First-principles data

PBEsol predicts that CsCdCoH6 in P312 (at 3 GPa) has a computed smallest direct gap of 1.796 eV.